Simulation summary

crystal	symmetry	system	method	lowest Γ-point phonon frequency excluding acoustic modes (imaginary reported as negative) [1/cm]
TaGe	P63/mmc	-	PET-OMat-S (machine-learned potential)	43.62
NbBi intermetallic	I4_1md	-	LAK	72.27
RuSi2 (ruthenium silicide)	Fm-3m	cell parameters taken from NiSi2	PET-MAD-S 1.6 (machine-learned potential)	330.9
RhPt intermetallic	R-3m	-	PBEsol	126.9
L12 LaPd3	Pm-3m	-	PBEsol	100.7
ZrTe2I2	-	2D sheet, cell parameters taken from ThTe2I2	r2SCAN	30.73
Ta2CSi	R-3m	-	PET-OMAD-S (machine-learned potential)	108.9
Ca4ZnBi intermetallic	P4mm	-	PET-MAD-S 1.6 (machine-learned potential)	67.37
SrZnSi3 (strontium zinc silicide)	I4mm	cell parameters taken from SrAuSi3	PET-MAD-S 1.6 (machine-learned potential)	92.39
Pd4Ni2Ge3 (palladium nickel germanide)	Amm2	-	PET-OMat-S (machine-learned potential)	54.52
TiW intermetallic	Cmmm	-3% uniaxial deformation along [010]	PBEsol	152.9
Sc2FeSe4	Fd-3m	-	PET-OMat-S (machine-learned potential)	58.19
LiCu3In2 intermetallic	P-3m1	-	PET-MAD-S 1.6 (machine-learned potential)	41.39
InLi3S2 (indium lithium sulfide)	Cmme	-	SevenNet-l3i5 (machine-learned potential)	-68.21
Na2TaVO6 (sodium tantalum vanadium oxide)	Fm-3m	pressurized to 12 GPa	PBEsol	-215.1
SnSe (tin selenide)	-	2D sheet, biaxial in-plane strain ε = +2.4%	PBE	47.86